Calculated properties

r2SCAN+rVV10 predicts that Cs$_3$SbCl$_7$ in P4/mbm, no. 127 has a minimum antimony–chlorine bond distance d$_{min}$ of 2.50 angstrom and a minimum cesium–chlorine bond distance d$_{min}$ of 3.41 angstrom.

r2SCAN+rVV10 gives C10H8Cl2N2S2Sn in C2/c a minimum hydrogen–carbon bond distance d$_{min}$ of 1.08 angstrom, a minimum nitrogen–carbon bond distance d$_{min}$ of 1.34 angstrom, a minimum carbon–sulfur bond distance d$_{min}$ of 1.74 angstrom, a minimum nitrogen–tin bond distance d$_{min}$ of 2.26 angstrom and a minimum tin–chlorine bond distance d$_{min}$ of 2.41 angstrom.

r2SCAN predicts that SrN$_2$ in C2/c, no. 15 has a smallest nitrogen–nitrogen separation d$_{min}$ of 1.25 angstrom and a minimum strontium–nitrogen bond distance d$_{min}$ of 2.48 angstrom.

r2SCAN predicts that YHf2Ir2 in I4/mmm has a smallest iridium–iridium separation d$_{min}$ of 2.53 angstrom, a minimum hafnium–iridium bond distance d$_{min}$ of 2.67 angstrom and a minimum yttrium–iridium bond distance d$_{min}$ of 3.39 angstrom.

r2SCAN+U+rVV10 gives TlV$_2$Br$_6$ in C2/m, no. 12 a minimum vanadium–bromine bond distance d$_{min}$ of 2.58 angstrom and a minimum thallium–bromine bond distance d$_{min}$ of 3.21 angstrom.

r2SCAN+rVV10 predicts that C$_8$H$_{18}$Cl$_2$N$_2$O$_2$Zn in P-1, no. 2 has a minimum nitrogen–hydrogen bond distance d$_{min}$ of 1.03 angstrom, a minimum hydrogen–carbon bond distance d$_{min}$ of 1.09 angstrom, a minimum carbon–oxygen bond distance d$_{min}$ of 1.42 angstrom, a minimum nitrogen–zinc bond distance d$_{min}$ of 2.03 angstrom and a minimum zinc–chlorine bond distance d$_{min}$ of 2.24 angstrom.

r2SCAN gives YMnNiC$_2$ in I-4m2, no. 119 a minimum manganese–carbon bond distance d$_{min}$ of 1.95 angstrom, a minimum nickel–carbon bond distance d$_{min}$ of 1.95 angstrom and a minimum yttrium–carbon bond distance d$_{min}$ of 2.82 angstrom.

r2SCAN gives ordered CoSn$_{0.5}$Ge$_{0.5}$ in P2$_1$/c, no. 14 a minimum cobalt–germanium bond distance d$_{min}$ of 2.32 angstrom and a minimum cobalt–tin bond distance d$_{min}$ of 2.57 angstrom.

r2SCAN predicts that HoIrIn in P-62m, no. 189 has a minimum iridium–indium bond distance d$_{min}$ of 2.74 angstrom and a minimum holmium–iridium bond distance d$_{min}$ of 2.99 angstrom.

r2SCAN predicts that tetragonal Mn$_2$Sb in P4/nmm, no. 129 has a minimum manganese–antimony bond distance d$_{min}$ of 2.77 angstrom and a smallest manganese–manganese separation d$_{min}$ of 2.80 angstrom.

r2SCAN gives GaRh$_3$O$_6$ in P2/m, no. 10 a minimum rhodium–oxygen bond distance d$_{min}$ of 1.83 angstrom and a minimum gallium–oxygen bond distance d$_{min}$ of 2.04 angstrom.

r2SCAN gives Y$_2$Pt$_6$P in R-3m, no. 166 a minimum platinum–phosphorus bond distance d$_{min}$ of 2.36 angstrom and a minimum yttrium–platinum bond distance d$_{min}$ of 2.92 angstrom.

r2SCAN predicts that MnPdCu$_{14}$ in Amm2, no. 38 has a smallest copper–copper separation d$_{min}$ of 2.51 angstrom, a minimum manganese–copper bond distance d$_{min}$ of 2.55 angstrom and a minimum palladium–copper bond distance d$_{min}$ of 2.55 angstrom.

r2SCAN gives Ti$_3$AgC in Cmcm, no. 63 a minimum titanium–carbon bond distance d$_{min}$ of 2.10 angstrom and a minimum titanium–silver bond distance d$_{min}$ of 2.76 angstrom.

r2SCAN gives Hf$_3$VP$_4$ in P3m1, no. 156 a minimum vanadium–phosphorus bond distance d$_{min}$ of 2.41 angstrom and a minimum hafnium–phosphorus bond distance d$_{min}$ of 2.56 angstrom.

r2SCAN gives KAg$_4$Hg$_3$F$_{12}$ in Im-3, no. 204 a minimum mercury–fluorine bond distance d$_{min}$ of 2.21 angstrom, a minimum silver–fluorine bond distance d$_{min}$ of 2.33 angstrom and a minimum potassium–fluorine bond distance d$_{min}$ of 3.11 angstrom.

r2SCAN+rVV10 predicts that PS$_2$F in Pnna, no. 52 has a minimum phosphorus–fluorine bond distance d$_{min}$ of 1.59 angstrom and a minimum phosphorus–sulfur bond distance d$_{min}$ of 2.04 angstrom.

r2SCAN gives V$_8$Ga$_3$ in C2/m, no. 12 a smallest vanadium–vanadium separation d$_{min}$ of 2.50 angstrom and a minimum vanadium–gallium bond distance d$_{min}$ of 2.63 angstrom.

r2SCAN predicts that Y$_2$Co$_5$Ga$_2$ in R-3m, no. 166 has a smallest cobalt–cobalt separation d$_{min}$ of 2.44 angstrom, a minimum cobalt–gallium bond distance d$_{min}$ of 2.44 angstrom, a minimum yttrium–cobalt bond distance d$_{min}$ of 2.88 angstrom and a minimum yttrium–gallium bond distance d$_{min}$ of 2.99 angstrom.

r2SCAN predicts that PdPtZn in Cmcm has a minimum palladium–zinc bond distance d$_{min}$ of 2.61 angstrom and a minimum platinum–zinc bond distance d$_{min}$ of 2.61 angstrom.

r2SCAN gives Y$_5$Al in Cmmm, no. 65 a minimum yttrium–aluminum bond distance d$_{min}$ of 3.37 angstrom and a smallest yttrium–yttrium separation d$_{min}$ of 3.37 angstrom.

r2SCAN+rVV10 gives FrRb2TaTe4 in I-42m a minimum tantalum–tellurium bond distance d$_{min}$ of 2.62 angstrom, a minimum rubidium–tellurium bond distance d$_{min}$ of 3.57 angstrom and a minimum francium–tellurium bond distance d$_{min}$ of 3.79 angstrom.

r2SCAN predicts that Sr$_2$AlHO$_3$ in I4mm, no. 107 has a minimum aluminum–oxygen bond distance d$_{min}$ of 1.85 angstrom, a minimum aluminum–hydrogen bond distance d$_{min}$ of 2.38 angstrom, a minimum strontium–hydrogen bond distance d$_{min}$ of 2.49 angstrom and a minimum strontium–oxygen bond distance d$_{min}$ of 2.53 angstrom.

r2SCAN predicts that MgAg2ZnGa2 in P21/m has a smallest gallium–gallium separation d$_{min}$ of 2.55 angstrom, a minimum zinc–gallium bond distance d$_{min}$ of 2.56 angstrom, a minimum silver–zinc bond distance d$_{min}$ of 2.58 angstrom and a minimum magnesium–zinc bond distance d$_{min}$ of 2.78 angstrom.

r2SCAN+rVV10 gives Rb$_4$Na$_2$BiP in P-6m2, no. 187 a minimum sodium–bismuth bond distance d$_{min}$ of 3.20 angstrom, a minimum sodium–phosphorus bond distance d$_{min}$ of 3.20 angstrom, a smallest rubidium–rubidium separation d$_{min}$ of 3.50 angstrom and a minimum rubidium–phosphorus bond distance d$_{min}$ of 3.65 angstrom.

r2SCAN+U+rVV10 gives Ti$_3$Br$_7$Cl in Cm, no. 8 a minimum titanium–chlorine bond distance d$_{min}$ of 2.53 angstrom and a minimum titanium–bromine bond distance d$_{min}$ of 2.55 angstrom.

r2SCAN gives Li$_2$AsHS$_4$ in Pmn2$_1$, no. 31 a minimum hydrogen–sulfur bond distance d$_{min}$ of 1.35 angstrom, a minimum arsenic–sulfur bond distance d$_{min}$ of 2.13 angstrom and a minimum lithium–sulfur bond distance d$_{min}$ of 2.41 angstrom.

r2SCAN+U gives Sc2Ti4O9 in Cc a minimum titanium–oxygen bond distance d$_{min}$ of 1.93 angstrom and a minimum scandium–oxygen bond distance d$_{min}$ of 2.02 angstrom.

r2SCAN+rVV10 predicts that FrAs$_4$O$_6$At in P6/mmm, no. 191 has a minimum arsenic–oxygen bond distance d$_{min}$ of 1.81 angstrom, a minimum francium–oxygen bond distance d$_{min}$ of 3.33 angstrom and a minimum arsenic–astatine bond distance d$_{min}$ of 3.66 angstrom.

r2SCAN gives Hf$_2$NiSb in P2$_1$/m, no. 11 a minimum nickel–antimony bond distance d$_{min}$ of 2.57 angstrom and a minimum hafnium–nickel bond distance d$_{min}$ of 2.63 angstrom.

r2SCAN predicts that HfZrRhIr in F-43m, no. 216 has a minimum hafnium–rhodium bond distance d$_{min}$ of 2.83 angstrom, a minimum zirconium–iridium bond distance d$_{min}$ of 2.83 angstrom and a minimum zirconium–rhodium bond distance d$_{min}$ of 2.83 angstrom.

r2SCAN predicts that Sr$_2$Ag$_5$Al$_3$ in Ibam, no. 72 has a minimum silver–aluminum bond distance d$_{min}$ of 2.65 angstrom and a minimum strontium–silver bond distance d$_{min}$ of 3.24 angstrom.